{"compound": "TiN(100) with 2 O substituted for each N at 5.6 per nm², from the bare surface", "system": "recoil ejection of TiO from the surface, outward-normal kick to the whole TiO group incl. shared ligands, 3 Ti-N, 2 Ti-O and 1 O-Ti bonds to the surface, Ti 1.77 Å below the highest atom, 0.71 nm² cell, 0 K, one trajectory, 13.95 eV recoil", "method": "r2SCAN molecular dynamics", "force on TiO at 75.96 fs (positive back toward the surface) [eV/Å]": 1.02, "force on TiO at 91.12 fs (positive back toward the surface) [eV/Å]": 1.03, "force on TiO at 107.36 fs (positive back toward the surface) [eV/Å]": 0.86, "force on TiO at 123.4 fs (positive back toward the surface) [eV/Å]": 0.79, "force on TiO at 142.74 fs (positive back toward the surface) [eV/Å]": 0.39, "force on TiO at 161.24 fs (positive back toward the surface) [eV/Å]": 0.19}